Crystal & Space group & System & Functional & Enthalpy of formation [eV atom⁻¹] \\
\hline
Mg$_{16}$PoS$_7$Se$_8$ & I$\bar{4}$2m & without spin polarization & r2SCANh & -1.52 \\
zirconium zinc oxide Zr$_3$ZnO & Cmcm & - & r2SCAN meta-GGA & -1.34 \\
ZrSn$_2$ intermetallic & Fddd & - & r2SCAN+rVV10 & -0.49 \\
LaMg$_5$Ni$_2$ intermetallic & Immm & - & r2SCAN meta-GGA & -0.12 \\